Relaxed structures from a DFT study of C2H5 adsorbed on Ru(0001) precovered with 9.8 O per nm²

They can include metastable forms and reference structures, such as a clean host or a free molecule. Learned potentials proposed many of the starting structures, and made any amorphous part.

A slab (C2H5O10Ru64), relaxed in rev-vdW-DF2 with the first 32 atoms held:
81
Lattice="10.8425 0 0 -5.4212 9.3898 0 0 0 22.5" pbc="T T F"
Ru 0 1.565 6
Ru 2.711 1.565 6
Ru 5.421 1.565 6
Ru 8.132 1.565 6
Ru -1.355 3.912 6
Ru 1.355 3.912 6
Ru 4.066 3.912 6
Ru 6.777 3.912 6
Ru -2.711 6.26 6
Ru 0 6.26 6
Ru 2.711 6.26 6
Ru 5.421 6.26 6
Ru -4.066 8.607 6
Ru -1.355 8.607 6
Ru 1.355 8.607 6
Ru 4.066 8.607 6
Ru 1.355 0.783 8.138
Ru 4.066 0.783 8.138
Ru 6.777 0.783 8.138
Ru 9.487 0.783 8.138
Ru 0 3.13 8.138
Ru 2.711 3.13 8.138
Ru 5.421 3.13 8.138
Ru 8.132 3.13 8.138
Ru -1.355 5.477 8.138
Ru 1.355 5.477 8.138
Ru 4.066 5.477 8.138
Ru 6.777 5.477 8.138
Ru -2.711 7.825 8.138
Ru 0 7.825 8.138
Ru 2.711 7.825 8.138
Ru 5.421 7.825 8.138
Ru 2.712 1.564 10.248
Ru 5.42 1.557 10.24
Ru 8.127 1.566 10.246
Ru -1.359 3.913 10.236
Ru 1.353 3.918 10.24
Ru -2.711 6.264 10.242
Ru 2.702 6.261 10.244
Ru -0.003 1.565 10.335
Ru 4.048 3.92 10.31
Ru 6.789 3.914 10.307
Ru -0.001 6.264 10.291
Ru 5.419 6.265 10.267
Ru -4.07 8.602 10.262
Ru -1.354 8.614 10.296
Ru 1.353 8.617 10.295
Ru 4.068 8.6 10.265
Ru 1.347 0.779 12.416
Ru 4.086 0.773 12.404
Ru 6.756 0.781 12.4
Ru 9.494 0.777 12.421
Ru -0.001 3.136 12.409
Ru 2.695 3.146 12.395
Ru 8.147 3.144 12.393
Ru 5.42 3.181 12.374
Ru 4.087 5.43 12.437
Ru 6.758 5.43 12.435
Ru -1.356 5.501 12.391
Ru 1.346 5.508 12.402
Ru -2.672 7.834 12.415
Ru 0.005 7.834 12.419
Ru 2.669 7.833 12.419
Ru 5.422 7.844 12.506
O 2.726 1.57 13.631
O 5.419 1.65 13.629
O 8.118 1.572 13.633
O -2.677 6.26 13.649
O 2.681 6.257 13.65
O -1.349 3.933 13.65
O 1.348 3.935 13.651
O 5.423 6.167 13.691
O -3.999 8.646 13.685
O 4.003 8.643 13.686
C -0.12 7.832 14.61
H -0.252 6.761 14.825
H -1.076 8.339 14.812
H 6.558 0.111 15.278
H 1.956 7.914 15.314
C 0.994 8.426 15.449
H 0.714 8.308 16.513

A slab (C2H5O10Ru64), relaxed in rev-vdW-DF2 with the first 32 atoms held:
81
Lattice="10.8425 0 0 -5.4212 9.3898 0 0 0 22.5" pbc="T T F"
Ru 0 1.565 6
Ru 2.711 1.565 6
Ru 5.421 1.565 6
Ru 8.132 1.565 6
Ru -1.355 3.912 6
Ru 1.355 3.912 6
Ru 4.066 3.912 6
Ru 6.777 3.912 6
Ru -2.711 6.26 6
Ru 0 6.26 6
Ru 2.711 6.26 6
Ru 5.421 6.26 6
Ru -4.066 8.607 6
Ru -1.355 8.607 6
Ru 1.355 8.607 6
Ru 4.066 8.607 6
Ru 1.355 0.783 8.138
Ru 4.066 0.783 8.138
Ru 6.777 0.783 8.138
Ru 9.487 0.783 8.138
Ru 0 3.13 8.138
Ru 2.711 3.13 8.138
Ru 5.421 3.13 8.138
Ru 8.132 3.13 8.138
Ru -1.355 5.477 8.138
Ru 1.355 5.477 8.138
Ru 4.066 5.477 8.138
Ru 6.777 5.477 8.138
Ru -2.711 7.825 8.138
Ru 0 7.825 8.138
Ru 2.711 7.825 8.138
Ru 5.421 7.825 8.138
Ru 8.124 1.56 10.248
Ru -1.354 3.92 10.248
Ru -2.703 6.254 10.249
Ru 0.012 1.557 10.265
Ru 2.697 1.561 10.262
Ru 5.431 1.56 10.251
Ru 1.349 3.913 10.299
Ru 4.061 3.929 10.266
Ru 6.775 3.914 10.341
Ru -0.015 6.26 10.272
Ru 2.719 6.255 10.256
Ru 5.405 6.256 10.268
Ru -4.069 8.62 10.261
Ru -1.365 8.612 10.282
Ru 1.35 8.621 10.272
Ru 4.061 8.611 10.3
Ru 4.08 0.749 12.41
Ru 6.794 0.745 12.402
Ru 9.459 0.742 12.43
Ru 2.689 3.141 12.433
Ru 5.435 3.148 12.432
Ru 8.116 3.141 12.446
Ru 0.021 3.174 12.431
Ru -1.314 5.48 12.399
Ru 1.299 5.483 12.361
Ru 6.768 5.456 12.436
Ru -2.676 7.827 12.405
Ru -0.016 7.842 12.392
Ru 5.399 7.837 12.433
Ru 2.676 7.866 12.363
Ru 1.357 0.781 12.46
Ru 4.062 5.479 12.464
O 5.45 1.524 13.629
O -0.022 1.576 13.642
O -2.652 6.256 13.631
O 2.578 6.323 13.605
O 8.114 1.516 13.669
O 2.736 1.556 13.652
O 4.046 3.906 13.67
O -1.317 3.955 13.671
O 5.416 6.281 13.672
O -4.046 8.589 13.651
C -0.1 7.784 14.576
H -0.129 6.701 14.777
H -1.096 8.192 14.807
H 1.984 8.089 15.194
H 6.384 0.162 15.317
C 0.971 8.459 15.411
H 0.775 8.224 16.474

A slab (C2H5O10Ru64), relaxed in rev-vdW-DF2 with the first 32 atoms held:
81
Lattice="10.8425 0 0 -5.4212 9.3898 0 0 0 22.5" pbc="T T F"
Ru 0 1.565 6
Ru 2.711 1.565 6
Ru 5.421 1.565 6
Ru 8.132 1.565 6
Ru -1.355 3.912 6
Ru 1.355 3.912 6
Ru 4.066 3.912 6
Ru 6.777 3.912 6
Ru -2.711 6.26 6
Ru 0 6.26 6
Ru 2.711 6.26 6
Ru 5.421 6.26 6
Ru -4.066 8.607 6
Ru -1.355 8.607 6
Ru 1.355 8.607 6
Ru 4.066 8.607 6
Ru 1.355 0.783 8.138
Ru 4.066 0.783 8.138
Ru 6.777 0.783 8.138
Ru 9.487 0.783 8.138
Ru 0 3.13 8.138
Ru 2.711 3.13 8.138
Ru 5.421 3.13 8.138
Ru 8.132 3.13 8.138
Ru -1.355 5.477 8.138
Ru 1.355 5.477 8.138
Ru 4.066 5.477 8.138
Ru 6.777 5.477 8.138
Ru -2.711 7.825 8.138
Ru 0 7.825 8.138
Ru 2.711 7.825 8.138
Ru 5.421 7.825 8.138
Ru -0.005 1.579 10.233
Ru -0.004 6.266 10.239
Ru 5.426 6.261 10.232
Ru 1.351 8.604 10.242
Ru 4.071 8.612 10.238
Ru 2.68 1.57 10.291
Ru 5.422 1.576 10.254
Ru 8.126 1.569 10.33
Ru -1.347 3.914 10.264
Ru 1.338 3.902 10.263
Ru 4.08 3.908 10.257
Ru 6.768 3.904 10.265
Ru -2.711 6.252 10.308
Ru 2.706 6.263 10.341
Ru -4.077 8.632 10.292
Ru -1.343 8.598 10.265
Ru 4.06 0.771 12.33
Ru 6.783 0.779 12.422
Ru 9.511 0.783 12.408
Ru 2.71 3.139 12.396
Ru 8.134 3.118 12.421
Ru -1.37 5.509 12.426
Ru 1.37 5.491 12.44
Ru 4.057 5.488 12.429
Ru 6.796 5.503 12.423
Ru -0.02 7.793 12.401
Ru 2.712 7.821 12.395
Ru 5.428 7.781 12.368
Ru -2.703 7.872 12.356
Ru 1.461 0.7 12.517
Ru 0.015 3.088 12.476
Ru 5.432 3.104 12.478
O 1.351 8.591 13.636
O 4.079 8.592 13.627
O 0.048 1.495 13.678
O 5.361 1.474 13.66
O -1.389 3.911 13.655
O 1.403 3.908 13.667
O 4.03 3.906 13.659
O 6.83 3.918 13.669
O -0.034 6.289 13.686
O 5.465 6.291 13.678
H -2.8 8.026 14.283
C -3.404 9.02 14.341
H -4.381 8.683 14.719
H 3.75 0.747 15.134
C 2.714 0.491 15.387
H 2.153 1.426 15.535
H -2.695 9.342 16.351

A slab (C2H5O10Ru64), relaxed in rev-vdW-DF2 with the first 32 atoms held:
81
Lattice="10.8425 0 0 -5.4212 9.3898 0 0 0 22.5" pbc="T T F"
Ru 0 1.565 6
Ru 2.711 1.565 6
Ru 5.421 1.565 6
Ru 8.132 1.565 6
Ru -1.355 3.912 6
Ru 1.355 3.912 6
Ru 4.066 3.912 6
Ru 6.777 3.912 6
Ru -2.711 6.26 6
Ru 0 6.26 6
Ru 2.711 6.26 6
Ru 5.421 6.26 6
Ru -4.066 8.607 6
Ru -1.355 8.607 6
Ru 1.355 8.607 6
Ru 4.066 8.607 6
Ru 1.355 0.783 8.138
Ru 4.066 0.783 8.138
Ru 6.777 0.783 8.138
Ru 9.487 0.783 8.138
Ru 0 3.13 8.138
Ru 2.711 3.13 8.138
Ru 5.421 3.13 8.138
Ru 8.132 3.13 8.138
Ru -1.355 5.477 8.138
Ru 1.355 5.477 8.138
Ru 4.066 5.477 8.138
Ru 6.777 5.477 8.138
Ru -2.711 7.825 8.138
Ru 0 7.825 8.138
Ru 2.711 7.825 8.138
Ru 5.421 7.825 8.138
Ru 2.712 1.552 10.249
Ru 5.416 1.559 10.249
Ru -1.353 3.929 10.241
Ru -2.7 6.253 10.243
Ru -0.007 1.559 10.268
Ru 8.139 1.563 10.258
Ru 1.35 3.908 10.302
Ru 4.064 3.918 10.267
Ru 6.776 3.92 10.341
Ru -0.014 6.26 10.268
Ru 2.716 6.256 10.263
Ru 5.408 6.253 10.266
Ru -4.077 8.616 10.302
Ru -1.356 8.612 10.266
Ru 1.354 8.614 10.283
Ru 4.054 8.616 10.253
Ru -2.7 7.861 12.35
Ru 1.383 0.747 12.411
Ru 4.052 0.715 12.418
Ru 6.765 0.772 12.389
Ru 2.691 3.13 12.44
Ru 5.434 3.145 12.438
Ru 0.016 3.187 12.425
Ru 8.121 3.155 12.434
Ru -1.306 5.47 12.402
Ru 1.304 5.476 12.355
Ru 6.769 5.482 12.411
Ru 0.009 7.835 12.386
Ru 2.665 7.845 12.422
Ru 5.42 7.846 12.435
Ru 9.473 0.752 12.473
Ru 4.065 5.445 12.481
O 5.421 1.511 13.63
O 0.057 1.578 13.628
O 2.561 6.239 13.63
O -2.668 6.344 13.597
O 2.708 1.494 13.664
O 8.073 1.572 13.656
O 4.054 3.878 13.69
O -1.331 3.957 13.691
O 5.473 6.276 13.67
O 4.043 8.572 13.693
C -0.113 7.778 14.57
H -0.182 6.698 14.773
H -1.102 8.22 14.772
H 6.446 0.117 15.297
H 1.948 7.978 15.292
C 0.953 8.421 15.435
H 0.678 8.251 16.493

A slab (O10Ru64), relaxed in rev-vdW-DF2 with the first 32 atoms held:
74
Lattice="10.8425 0 0 -5.4212 9.3898 0 0 0 22.5" pbc="T T F"
Ru 0 1.565 6
Ru 2.711 1.565 6
Ru 5.421 1.565 6
Ru 8.132 1.565 6
Ru -1.355 3.912 6
Ru 1.355 3.912 6
Ru 4.066 3.912 6
Ru 6.777 3.912 6
Ru -2.711 6.26 6
Ru 0 6.26 6
Ru 2.711 6.26 6
Ru 5.421 6.26 6
Ru -4.066 8.607 6
Ru -1.355 8.607 6
Ru 1.355 8.607 6
Ru 4.066 8.607 6
Ru 1.355 0.783 8.138
Ru 4.066 0.783 8.138
Ru 6.777 0.783 8.138
Ru 9.487 0.783 8.138
Ru 0 3.13 8.138
Ru 2.711 3.13 8.138
Ru 5.421 3.13 8.138
Ru 8.132 3.13 8.138
Ru -1.355 5.477 8.138
Ru 1.355 5.477 8.138
Ru 4.066 5.477 8.138
Ru 6.777 5.477 8.138
Ru -2.711 7.825 8.138
Ru 0 7.825 8.138
Ru 2.711 7.825 8.138
Ru 5.421 7.825 8.138
Ru -0.004 1.575 10.25
Ru 5.419 1.578 10.25
Ru -0.005 6.265 10.242
Ru 5.421 6.265 10.24
Ru 1.347 8.605 10.245
Ru 4.072 8.605 10.245
Ru 2.703 1.569 10.29
Ru 8.125 1.569 10.335
Ru -1.349 3.904 10.262
Ru 1.337 3.908 10.263
Ru 4.081 3.906 10.259
Ru 6.769 3.902 10.263
Ru -2.716 6.258 10.292
Ru 2.704 6.267 10.338
Ru -4.074 8.605 10.278
Ru -1.35 8.603 10.273
Ru -2.706 7.877 12.333
Ru 1.435 0.727 12.394
Ru 3.987 0.73 12.387
Ru 6.766 0.778 12.421
Ru 9.495 0.777 12.416
Ru 2.712 3.143 12.391
Ru 8.134 3.117 12.425
Ru -1.383 5.506 12.429
Ru 1.366 5.496 12.435
Ru 4.051 5.493 12.428
Ru 6.8 5.5 12.425
Ru -0.037 7.797 12.411
Ru 2.711 7.818 12.4
Ru 5.453 7.797 12.407
Ru 0.002 3.103 12.475
Ru 5.42 3.104 12.476
O 0.104 1.457 13.641
O 5.318 1.459 13.642
O 1.344 8.593 13.636
O 4.076 8.595 13.636
O -1.397 3.911 13.667
O 1.396 3.91 13.657
O 4.026 3.912 13.659
O 6.823 3.907 13.667
O -0.043 6.285 13.682
O 5.464 6.283 13.675
